Crystal	Space group	System	Functional	Remark	Isotropic ²⁷Al HFCC [MHz]	b(²⁷Al) = (A_∥ − A_iso)/2 [MHz]
α-Al₂O₃	-	Ta atom occupying an Al lattice site (Ta_{Al}), charge -1, spin 3/2, about C3 symmetry, nucleus: Al with 6 O at 1.87 to 1.99 Å, 2.69 Å from the atom with the most spin	r2SCAN on HSE06 geometries	the isotropic part lacks core polarization	-2.09	1.13
wurtzite AlN	P63mc	O on N's site next to O on N's site, charge +1, spin 1/2, about Cs symmetry, nucleus: Al with 2 N at 1.88 to 1.91 Å and 2 O at 1.99 to 2.00 Å, with the most spin	HSE06	this charge is never the stable one; the isotropic part lacks core polarization	432	21.6